DFT results

crystal  symmetry  case  functional  remark  result
2H-WTe2  P63/mmc  -  r2SCAN+rVV10 with HSE06 band edges  -  p type limit above valence band -1.32 eV; n type limit below conduction band -0.59 eV
monoclinic SrSn$_{2}$Cl$_{6}$·5H$_{2}$O  C2/c  oxygen-site nitrogen, Wyck. 8f, x/a = 0.18, y/b = 0.07, z/c = 0.32  r2SCAN+rVV10 with HSE06 band edges  -  transition level above valence band (+1/-1) 1.61 eV; transition level below conduction band (+1/-1) 3.21 eV
Al2O3  -  Cl migration by the vacancy mechanism, θ-phase, on O's site, paired with a vacancy of O, charge +1  RPA+ on r2SCAN's orbitals  At the highest saddle the closed shell isn't the lowest electronic state; this method missed its lab check  migration barrier (along [0 1 0]) 4.71 eV
Y3C  Immm  (013) surface, ending in half a plane of Y over half a plane of Y, half a plane of C, half a plane of Y, half a plane of Y and Y  r2SCAN+rVV10  -  outer atoms move out from slab middle (Y) -0.34 Å
tetragonal Ba$_{3}$Bi$_{2}$O$_{6}$(100) surface  I4/mmm  terminated by Ba$_{3}$Bi$_{2}$O$_{6}$ over Ba$_{3}$Bi$_{2}$O$_{6}$  r²SCAN  -  outer atoms move out from slab middle (Bi) -0.16 Å
monoclinic Bi$_{2}$Si$_{2}$O$_{7}$  C2/m  oxygen-site fluorine, Wyckoff position 8j (0.25, 0.15, 0.25)  r2SCAN with HSE06 band edges  further charges may be stable  zero phonon line (hole capture at charge 0) 2.55 eV; relaxation energy (hole capture at charge 0) 1.60 eV; mean phonon energy (hole capture at charge 0) 43 meV; lower bound on the Huang Rhys factor (hole capture at charge 0) 37.4; classical barrier to nonradiative capture (hole capture at charge 0) 0.14 eV; emission peak if radiative (hole capture at charge 0) 0.95 eV
alpha-quartz SiO2  P3221  S on O's site next to interstitial Cu  HSE06  the host may rearrange around S_O–Cu_i(-1)  transition level above valence band (+1/-1) 5.80 eV; transition level below conduction band (+1/-1) 1.98 eV
monoclinic MnV$_{2}$Te$_{6}$  C2/m  -  r2SCAN+rVV10  -  exfoliation energy 22.5 meV/Å²; exfoliation energy 94 meV/atom; layer states at Fermi level 0.43 per eV per atom; layer work function 5.04 eV; layer net moment 5.74 μB per formula unit
monoclinic Bi$_{2}$O$_{2}$(SO$_{4}$)  C2/c  (110) facet, terminated by O (out of 5 O) over O (out of OS), S (out of OS), 4 O (out of 5 O) and Bi, from the bulk band edges  r²SCAN  -  electron affinity 4.40 eV
monoclinic C$_{6}$H$_{6}$Cl$_{2}$FeN$_{2}$S$_{2}$(100) surface  C2/c  terminated by H over C, from the bulk band edges  r2SCAN+rVV10  -  ionization potential 3.00 eV
Sr5V3O12F  P63/m  (0001) surface, ending in half a plane of Sr over 3 O  r²SCAN  -  surface energy 0.63 J/m2
UCrB4  Pbam  neutral U vacancy, U-rich  r²SCAN  -  formation energy 4.33 eV
orthorhombic TmNiSi$_{2}$(010) surface  Cmcm  terminated by Si over Tm  r²SCAN  -  surface energy 2.07 J/m2
CuAl2-type iron hemiboride  -  Cr in dilute solid solution  r²SCAN  it replaces Fe; with a chemical potential of -0.19 eV for the replaced atom  heat of solution from its element 0.36 eV
HfSiO4  I41/amd  vacancy of O next to interstitial H  HSE06  shallow levels aren't counted  highest stable charge 3 e; lowest stable charge -3 e
BaCu2SnS4  P3121  Al on Sn's site  r2SCAN with HSE06 band edges  -  transition level above valence band (0/-1) 0.07 eV; transition level below conduction band (0/-1) 1.53 eV
YCuSe2  C2/m  (001) surface, ending in Se over Y, from the bulk band edges  r²SCAN  -  ionization potential 4.63 eV
monoclinic MgBe$_{2}$S$_{3}$  Cc  interstitial beryllium  r2SCAN with HSE06 band edges  -  transition level above valence band (0/-1) 3.71 eV; transition level below conduction band (0/-1) 0.40 eV; transition level above valence band (-1/-2) 4.09 eV; transition level below conduction band (-1/-2) 0.02 eV
wolframite indium orthotantalate  P2/c  oxygen-site chlorine, 4g site at (0.24, 0.12, 0.6)  r2SCAN with HSE06 band edges  -  transition level above valence band (+1/0) 4.52 eV; transition level below conduction band (+1/0) 0.78 eV
α-quartz-type gallium(III) arsenate  -  small hole polaron  r²SCAN  -  trapping energy 0.88 eV; level above valence band 2.21 eV; distortion energy 1.33 eV; hopping barrier 0.43 eV
orthorhombic Y$_{2}$Mo$_{3}$O$_{12}$ (yttrium molybdate)  Pba2  interstitial yttrium  r2SCAN with HSE06 band edges  further charges may be stable  zero phonon line (hole capture at charge +2) 2.34 eV; relaxation energy (hole capture at charge +2) 1.25 eV; mean phonon energy (hole capture at charge +2) 74 meV; classical barrier to nonradiative capture (hole capture at charge +2) 0.24 eV; emission peak if radiative (hole capture at charge +2) 1.09 eV; emission width at 300 K (hole capture at charge +2) 0.76 eV
tetragonal NpPd$_{2}$Si$_{2}$(001) surface  I4/mmm  terminated by Np over Si  r²SCAN  -  work function 2.59 eV
GaSbS3  Pnma  (001) surface, ending in S over Sb, from the bulk band edges  r2SCAN+rVV10  -  ionization potential 5.84 eV
monoclinic C$_{8}$H$_{4}$ClN$_{2}$OTl(011) surface  P2$_{1}$/c  terminated by N (out of ON) over a half layer of C, TlCl, O, O (out of ON) and C, from the bulk band edges  HSE06  -  ionization potential 5.65 eV
xenotime-type scandium orthoarsenate  -  scandium-site magnesium, at the chemical potential limit most favorable to the defect  r2SCAN with HSE06 band edges  -  formation energy with Fermi level in mid gap 0.53 eV
cubic Cd$_{3}$BeTe$_{4}$(110) surface  P-43m  terminated by Te over 2 Cd, from the bulk band edges  HSE06  -  electron affinity 3.58 eV
Sr2TbAlSe5  Cmc21  Mg on Tb's site, in the growth that favours it most  r2SCAN+rVV10 with HSE06 band edges  -  formation energy with Fermi level in mid gap 0.21 eV
wurtzite aluminium nitride  -  aluminum-site zinc next to a nitrogen-site vacancy  HSE06  -  transition level above valence band (-1/-2) 5.45 eV; transition level below conduction band (-1/-2) 0.15 eV
InRuO4  P21/c  O migration by the vacancy mechanism, charge: -2, path: the easiest that leads in all three directions  r2SCAN on a learned potential's paths  -  migration barrier in all three directions 1.78 eV
Mg6ZrO8  Fm-3m  Al on Zr's site  r2SCAN with HSE06 band edges  further charges may be stable; The perfect crystal gains by a distortion that a defect or a carrier set off in another calculation, so it is probably unstable at 0 K, and these numbers are for the undistorted form; Its formation energy is below zero at every Fermi level, so either the crystal takes up this defect in bulk, or a competing phase that would limit it isn't listed  emission width at 300 K (electron capture at charge 0) 0.81 eV
Ba5Co5O14  C2  (100) surface, ending in Ba2CoO2 over O, from the bulk band edges  r2SCAN+U  -  ionization potential 4.45 eV
Cu5Sc5O13  P1  (211) surface, ending in O over O and 2 O, from the bulk band edges  HSE06  -  electron affinity 5.51 eV